We ran MS2 on In1 Sc2 Zn1 (Pmmm) and found that its atomic volume is 20.1 Å3/atom.

When Hf1 In1 Sc2 (P4/mmm) is calculated with HSE06, the lowest zone-center optical phonon frequency (negative if imaginary) is 97.91 cm-1.

We ran LDA on Heusler Co2MnGa (Fm-3m) (+1.5% uniaxial strain along [111]) and found that its atomic volume is 10.9 Å3/atom.

We ran PET-OMat-S (machine-learned potential) on Cu2 Pt3 (R3̄m) (at a pressure of 12 GPa) and found that its lowest zone-center optical phonon frequency (negative if imaginary) is 48.58 cm-1.

When Al1 Cu1 Mo1 (P4/nmm) is calculated with LDA, the density of states within about 0.4 eV of the Fermi energy is 0.432 states/eV per atom.

We ran PBEsol on Al2 Hf1 O6 Zn1 (R3) and found that its bulk modulus is 193 GPa.

We ran GW (G₀W₀@HSE06) on Ge1 O4 Si1 (Cmmm) and found that its calculated E_gap is 6.59 eV.

We ran PBEsol on Ag1 Cd1 Na1 S4 Si1 (I4̄) and found that its elastic stiffness constant C13 is 43.91 GPa, its elastic stiffness constant C33 is 76.93 GPa, its elastic stiffness constant C44 is 14.72 GPa, its ν (Hill average) is 0.370, its longitudinal sound velocity vl (polycrystalline) is 4.457 km s⁻¹ and its transverse wave speed cT in a polycrystalline solid is 2.022 km s⁻¹.

We ran r2SCAN on SrCa5O6 (C2/m) (-0.5% biaxial strain in the (001) plane) and found that its atomic volume is 14.2 Å3/atom.

When Br1 Ge1 Sr1 (R3̄m) is calculated with r2SCAN+rVV10, the ΔHf is -1.54 eV/atom.

When Cu4Si2S4TeSe (Cm) is calculated with SCAN (remark: doubtful: it includes the strain energy of another functional's geometry), the ΔHf is -0.43 eV/atom.

When Ag2 Ca1 Se4 (I4₁/a) is calculated with PBEsol (remark: doubtful: the average over energy may be far from the value at the Fermi level itself, and can even change the other way), the density of states within about 0.4 eV of the Fermi energy is 0.309 states/eV per atom.

We ran r2SCAN on Lu1 O6 P1 Sr2 (Fm3̄m) (initial space group C2/m) (remark: without LO-TO splitting) and found that its highest-frequency Γ mode without LO–TO splitting is 845 cm-1.

When LuScIn4S8 (C2/m) is calculated with HSE06, the calculated E_gap is 0.00 eV.

We ran PET-MAD-S 1.6 (machine-learned potential) on Mg3 O4 Zn1 (P4/mmm) (-1.5% strain applied along the [100] axis) and found that its E(ε) − E(0) is 2.026 meV per atom and its uniaxial stress σ (positive in tension) is -4.715 GPa.

When Hf1 Nb5 (C2/m) (-1% strain applied along the [100] axis) is calculated with r2SCAN (remark: without LO-TO splitting), the highest-frequency Γ mode without LO–TO splitting is 195 cm-1.